First-principles data

Er2Cu2Pb [P4/mbm] / DFT (r2SCAN) / shear modulus 42 GPa / Young's modulus 107 GPa
tetragonal Ag3SiS4 [I-42m] / PBEsol with the coupling to phonons / Sommerfeld coefficient γ 36.44 mJ/(mol K²)
rhombohedral Lu6MoO12 [R-3] / DFT (r2SCAN) / magnetic moment 0.00 μB per atom
MnCoB3 [Cmcm] / phonons alone in PBEsol, with the spins held in order, at 300 K / phonon-limited mean free path of electrons at 300 K 3.0 nm / phonon-limited resistivity at 300 K 63.21 μΩ cm
tetragonal Zr4ON [I41md] / DFT (r2SCAN) / formation energy -1.67 eV per atom
SrMg2Au [Cmcm], (112) surface / DFT (r2SCAN) / work function 3.21 eV
rhombohedral ZnIn2SnO6 [R3] / Boltzmann equation in r2SCAN / share of the lattice thermal conductivity that is tunnelling between modes at 300 K by the Boltzmann equation in r2SCAN 4.28 % / ratio of the best direction's lattice thermal conductivity to the worst's at 300 K by the Boltzmann equation in r2SCAN 1.05 / lattice thermal conductivity in its worst direction at 300 K by the Boltzmann equation in r2SCAN 6.77 W/(m K) / mean width of the phonons, as a share of their frequency, at 300 K by the Boltzmann equation in r2SCAN 2.08 % / mean lattice thermal conductivity at 300 K by the Boltzmann equation in r2SCAN 6.99 W/(m K) / mean lattice thermal conductivity in r2SCAN at 300 K in grains of 20 nm 2.62 W/(m K)
marcasite LiO2 [Pnnm] / DFT (r2SCAN) / shear modulus 38 GPa / Young's modulus 93 GPa
AuTl8 [I4/mmm], (310) surface / DFT (PBEsol) / surface energy 0.35 J/m²
monoclinic Ba2SrMoO6 [P21/c], bands: hse06, direction: fastest, kelvin: 408, field: 100, length: 50 / ensemble Monte Carlo (on r2SCAN's valleys corrected by HSE06) (remark: with couplings borrowed from higher states) / electron mobility along the field by Monte Carlo at 408 K 18 cm²/(V s)
tetragonal AuInSe2 [I-42m], gap: HSE06, wavelength: 248, thickness: 500 / r2SCAN with independent particles and HSE06's gap, where absorption reaches 1 per μm (remark: by direct transitions alone, 0.42 eV above the indirect gap) / photon energy at which absorption reaches 1 per μm 2.76 eV
rhombohedral Pb3SnTe4 [R3m] / r2SCAN+rVV10 / volume 33.8 Å³ per atom